First-principles data

compound & space group & system & functional & computed Eg [eV] \\
\hline
orthorhombic Hg2ZnTe3 (mercury zinc telluride) & Imm2 & (010)-oriented surface, film 20.6 angstroms in thickness & r2SCAN & 0.67 \\
Si3GeSn2 & Imm2 & (100) surface, 4.1 Å film, hydrogen-capped & PBE & 1.43 \\